1. InGa<sub>5</sub>TeSe<sub>5</sub> [Cm]: HSE12s calculated E<sub>g</sub>^dir 1.632 eV
2. Hg<sub>3</sub>ZnS<sub>4</sub> [Cm]: SCAN+rVV10 (remark: doubtful: the gap is so narrow that the bands may be crossed or inverted) calculated E<sub>g</sub>^dir 0.117 eV
3. SrBi<sub>2</sub>O<sub>6</sub> [P6<sub>3</sub>/mcm]: HSE calculated E<sub>g</sub>^dir 2.828 eV
4. Sn4PtS3Se7 [Cm]: r2SCAN+rVV10 calculated E<sub>g</sub>^dir 1.213 eV
5. KNaPH [P3m1], (11-20) surface, 7.4 Å film: HSE calculated E<sub>g</sub>^dir 1.201 eV
6. HfS [I41md]: HSE calculated E<sub>g</sub>^dir 0.444 eV
7. WMo<sub>2</sub>Se<sub>3</sub>Te<sub>3</sub> [Cm], two-dimensional structure, 1 monolayer: rev-vdW-DF2 calculated E<sub>g</sub>^dir 1.314 eV
8. Y<sub>2</sub>PdAs<sub>2</sub> [P6<sub>3</sub>mc], (11-20) face, film thickness 6.4 Å: HISS calculated E<sub>g</sub>^dir 0.545 eV
9. K<sub>4</sub>ZnSb<sub>2</sub> [R-3m], (11-20) face, film thickness 14.8 Å: HSE calculated E<sub>g</sub>^dir 1.009 eV
10. HgSbP [P3m1], (11-20) face, film thickness 3.8 Å: HSE calculated E<sub>g</sub>^dir 1.276 eV
11. AlB<sub>3</sub>As<sub>4</sub> [R3m], (11-20) face, film thickness 8.7 Å: r2SCAN+SOC calculated E<sub>g</sub>^dir 0.977 eV
12. okayamalite (Ca<sub>2</sub>B<sub>2</sub>SiO<sub>7</sub>): HSEsol calculated E<sub>g</sub>^dir 7.715 eV
13. Hf4ZrS10 [C2/m]: HSE06+D3 calculated E<sub>g</sub>^dir 1.930 eV
14. Zr4S7Se [Cm]: LDA calculated E<sub>g</sub>^dir 0.769 eV
15. BaSrSeTe [R3m], (11-20) face, film thickness 9.3 Å: PBEsol+D3(BJ) calculated E<sub>g</sub>^dir 1.886 eV
16. monoclinic double perovskite Sr<sub>2</sub>ScNbO<sub>6</sub>, (010) face, film thickness 8.5 Å: HSE calculated E<sub>g</sub>^dir 4.439 eV
17. GaAl<sub>2</sub>N<sub>2</sub>P [P3m1], (11-20) face, film thickness 6.7 Å: HISS calculated E<sub>g</sub>^dir 2.324 eV
18. MgTeMoO<sub>6</sub> [P2<sub>1</sub>2<sub>1</sub>2], two-dimensional structure, layer count 2: HISS+SOC calculated E<sub>g</sub>^dir 4.885 eV, hole effective mass m<sub>h</sub>* harmonically averaged over directions 2.822 m_0
19. Pb<sub>5</sub>S<sub>3</sub>Se<sub>2</sub> [C2/m]: HSE calculated E<sub>g</sub>^dir 0.832 eV
20. CuGeSiP<sub>3</sub> [Cm]: HSE (remark: doubtful) calculated E<sub>g</sub>^dir 0.427 eV
21. Rb<sub>2</sub>CdFCl<sub>3</sub> [Immm]: GGA-PBEsol calculated E<sub>g</sub>^dir 3.833 eV
22. Cd3SeTe2 [Cc], (010) surface, 6.7 Å film: HSE calculated E<sub>g</sub>^dir 2.172 eV
23. CuGa<sub>2</sub>AsSe<sub>2</sub> [Cmc2<sub>1</sub>], (010) face, film thickness 3.4 Å: HSEsol calculated E<sub>g</sub>^dir 2.472 eV
24. InGa<sub>2</sub>AlO<sub>6</sub> [C2/c], (001) face, film thickness 7.8 Å: HSE calculated E<sub>g</sub>^dir 2.953 eV
25. SrAgTaS<sub>4</sub> [P2<sub>1</sub>/m], (100) face, film thickness 11.8 Å: HISS+SOC calculated E<sub>g</sub>^dir 3.118 eV
26. niobium oxide dibromide (NbOBr<sub>2</sub>) [P-1]: TM calculated E<sub>g</sub>^dir 1.017 eV
27. RbMgSbBr<sub>6</sub> [P312], (11-20) face, film thickness 10.6 Å: HSE calculated E<sub>g</sub>^dir 3.643 eV
28. La<sub>3</sub>CuO<sub>6</sub> [P2/m], (110) face, film thickness 9.5 Å: HSE calculated E<sub>g</sub>^dir 2.277 eV
29. CdZn<sub>4</sub>Se<sub>2</sub>Te<sub>3</sub> [Cm]: HISS calculated E<sub>g</sub>^dir 2.112 eV
30. HgP<sub>2</sub> [P4<sub>3</sub>2<sub>1</sub>2], (001) face, film thickness 19.6 Å: HISS calculated E<sub>g</sub>^dir 2.427 eV
31. TiGeO4 [I-4m2]: r²SCAN calculated E<sub>g</sub>^dir 3.058 eV
32. InAlS<sub>2</sub> [I4/mcm], (100) face, film thickness 3.9 Å: HSE calculated E<sub>g</sub>^dir 1.016 eV